Simulation summary

We ran WC on VCo2 (Immm) and found that its density of states N(E) averaged over approximately E<sub>F</sub> ± 0.2 eV is 1.451 states/eV per atom, its Fermi-surface average of v<sub>F</sub> is 2.411 10⁵ m/s, its spin polarisation near the Fermi level is -39.73 % and its max. atomic spin moment m<sub>s</sub> is 0.926 Bohr magnetons.
We ran DFT (PBEsol) on Ag<sub>3</sub>O<sub>4</sub>V (No. 44) and found that its density of states N(E) averaged over approximately E<sub>F</sub> ± 0.2 eV is 0.291 states/eV per atom.
We ran HSE06 hybrid DFT on CuScTi (No. 129) and found that its density of states N(E) averaged over approximately E<sub>F</sub> ± 0.2 eV is 0.878 states/eV per atom.
When CGe<sub>3</sub>HfSi<sub>3</sub> (No. 160) is calculated with DFT (PBEsol), the density of states N(E) averaged over approximately E<sub>F</sub> ± 0.2 eV is 0.146 states/eV per atom, the shear modulus (VRH average) is 39.66 GPa, the E<sub>Hill</sub> is 104.7 GPa, the elastic constant C<sub>11</sub> is 171.1 GPa, the elastic constant C<sub>12</sub> is 66.97 GPa and the elastic constant C<sub>13</sub> is 59.99 GPa.
When Te<sub>2</sub>Zr (No. 166) (3 GPa) is calculated with SCAN+rVV10, the density of states N(E) averaged over approximately E<sub>F</sub> ± 0.2 eV is 0.279 states/eV per atom and the Fermi-surface average of v<sub>F</sub> is 5.666 10⁵ m/s.
When TaS2 (R-3m) (+2.25% shear strain between [11-20] and [1-100]) is calculated with HSE06+D3(BJ) (remark: doubtful: the k-mesh, or the interpolation on it, may be too coarse), the density of states N(E) averaged over approximately E<sub>F</sub> ± 0.2 eV is 0.385 states/eV per atom.
We ran LAK on Sc2Ni3Pt (R-3m) and found that its density of states N(E) averaged over approximately E<sub>F</sub> ± 0.2 eV is 0.707 states/eV per atom.
When Zn3N2 (P-3m1) is calculated with LDA+SOC, the density of states N(E) averaged over approximately E<sub>F</sub> ± 0.2 eV is 0.035 states/eV per atom.
When SrNi2B2N (I4/mmm) (on the lattice of SrRh2B2N) is calculated with r2SCAN meta-GGA, the density of states N(E) averaged over approximately E<sub>F</sub> ± 0.2 eV is 0.536 states/eV per atom, the intraband plasma frequency ω<sub>p</sub> (isotropic average) is 4.370 eV, the ab-plane unscreened plasma frequency is 4.610 eV, the unscreened plasma frequency along c is 3.846 eV, the (ρλ)_avg over directions is 11.14 10⁻¹⁶ Ω m² and the bulk resistivity × MFP, basal plane is 9.877 10⁻¹⁶ Ω m².
When AgCaCuSi<sub>2</sub> (No. 119) (1.5 GPa) is calculated with DFT-LDA, the density of states N(E) averaged over approximately E<sub>F</sub> ± 0.2 eV is 0.267 states/eV per atom.
When Ge<sub>3</sub>Sn (No. 166) (+1% strain applied along the [11-20] axis) is calculated with r2SCAN meta-GGA, the density of states N(E) averaged over approximately E<sub>F</sub> ± 0.2 eV is 0.033 states/eV per atom, the strain energy per atom is 0.825 meV atom⁻¹ and the axial stress under uniaxial loading (tensile positive) is 1.016 GPa.
We ran r2SCAN meta-GGA on Na<sub>2</sub>Rh (No. 225) (1 GPa) and found that its density of states N(E) averaged over approximately E<sub>F</sub> ± 0.2 eV is 1.446 states/eV per atom, its Fermi-surface average of v<sub>F</sub> is 1.164 10⁵ m/s and its max. atomic spin moment m<sub>s</sub> is 1.019 Bohr magnetons.
We ran DFT (PBEsol) on Si4GeC3 (P-43m) (+0.8% biaxial strain in the (001) plane) and found that its density of states N(E) averaged over approximately E<sub>F</sub> ± 0.2 eV is 0.137 states/eV per atom, its strain energy per atom is 1.431 meV atom⁻¹ and its mean in-plane normal stress in the tension-positive convention is 2.293 GPa.
We ran DFT-LDA on VAg2 (Cmcm) (remark: not the ground state) and found that its density of states N(E) averaged over approximately E<sub>F</sub> ± 0.2 eV is 1.083 states/eV per atom and its max. atomic spin moment m<sub>s</sub> is 0.000 Bohr magnetons.
We ran DFT-LDA on CaGaGeRh<sub>3</sub> (No. 187) and found that its density of states N(E) averaged over approximately E<sub>F</sub> ± 0.2 eV is 0.475 states/eV per atom.
We ran r2SCAN meta-GGA on AgCaIn<sub>2</sub> (No. 160) and found that its density of states N(E) averaged over approximately E<sub>F</sub> ± 0.2 eV is 0.349 states/eV per atom, its Fermi-surface average of v<sub>F</sub> is 8.097 10⁵ m/s, its intraband plasma frequency ω<sub>p</sub> (isotropic average) is 5.282 eV, its ab-plane unscreened plasma frequency is 5.535 eV, its unscreened plasma frequency along c is 4.738 eV and its (ρλ)_avg over directions is 16.26 10⁻¹⁶ Ω m².